{"formula": "NbVS3Te", "sg": "P3m1", "xc": "SCAN+rVV10", "ΔHf [eV/atom]": -1.0}
{"formula": "α-Ta2C", "sg": "P-3m1", "case": "+2.4% shear strain between [11-20] and [1-100]", "xc": "HSE06", "density of states N(E) averaged over approximately EF ± 0.2 eV [states/eV per atom]": 0.205, "ΔE vs. the undeformed cell [meV atom⁻¹]": 3.504, "shear component of the stress tensor [GPa]": 3.724}
{"formula": "L12 Ni3Mn", "measured": "band gap = 0 eV (ordered fcc, metallic, no gap)", "xc": "LDA", "calculated band-gap energy [eV]": 0.0}
{"formula": "MgAu2SnSSe3", "sg": "Cm", "xc": "r2SCAN", "ΔHf [eV/atom]": -0.5}
{"formula": "Ba4Cu", "sg": "Pm-3m", "xc": "r2SCAN", "ΔHf [eV/atom]": 0.0}
{"formula": "NiAs-type BaO", "sg": "P6_3/mmc", "case": "-2.4% [1-100] uniaxial strain", "measured": "unstrained BaO (NaCl type, Fm-3m): smallest direct gap = 3.98 eV (single crystal, 2 K, direct gap at X point)", "xc": "LDA", "calculated direct band gap [eV]": 2.412}
{"formula": "YZrIn", "sg": "I4mm", "xc": "PBEsol", "ρ0λ averaged over transport directions [10⁻¹⁶ Ω m²]": 15.43, "ρλ perpendicular to the c-axis [10⁻¹⁶ Ω m²]": 12.82, "c-axis resistivity–mean free path product [10⁻¹⁶ Ω m²]": 26.01, "ν (Hill average)": 0.297, "polycrystalline longitudinal sound velocity [km s⁻¹]": 4.299, "aggregate shear-wave velocity VS [km s⁻¹]": 2.311}
{"formula": "α-cristobalite SiO2", "sg": "P4_12_12", "case": "+1% [001] uniaxial strain", "xc": "r²SCAN-L", "ΔE vs. the undeformed cell [meV atom⁻¹]": -0.244, "σ_uniaxial (tensile > 0) [GPa]": 0.455}
{"formula": "W2RuAl", "sg": "Cmmm", "xc": "PET-OMAD-S (machine-learned potential)", "V/N [Å³/atom]": 15}
{"formula": "PdNiSi2", "sg": "Pmc2_1", "xc": "HSE06", "V/N [Å³/atom]": 13}
{"formula": "TiPd2Zn3", "sg": "P4mm", "xc": "HSE06", "density of states N(E) averaged over approximately EF ± 0.2 eV [states/eV per atom]": 0.338, "degree of spin polarisation around EF [%]": 19.49, "highest spin moment of any atom [Bohr magnetons]": 0.801}
{"formula": "Hf2PdAl3", "sg": "R-3m", "xc": "PBEsol", "density of states N(E) averaged over approximately EF ± 0.2 eV [states/eV per atom]": 0.871, "G_VRH [GPa]": 86.35, "polycrystalline Young's modulus (Hill) [GPa]": 215.3, "c11 [GPa]": 254.8, "c12 [GPa]": 71.68, "c13 [GPa]": 87.43}
{"formula": "Hf3CO2", "sg": "Immm", "case": "lattice parameters set to Hf3CN2 values", "xc": "PBEsol", "calculated band-gap energy [eV]": 0.0}
{"formula": "Sc2ZrN", "sg": "Immm", "xc": "HSE06", "calculated band-gap energy [eV]": 0.0}
{"formula": "Y4ZnSi3", "sg": "P4/mmm", "xc": "r2SCAN", "ΔHf [eV/atom]": -0.5}
{"formula": "rock-salt TaC", "sg": "Fm-3m", "case": "+4.5% uniaxial strain along [110], other dimensions held", "measured": "unstrained TaC (Fm-3m): electron–phonon coupling constant = 0.62", "xc": "PBEsol", "electron-phonon coupling parameter": 0.973, "electron mean free path (EMFP) at 300 K [nm]": 3.552}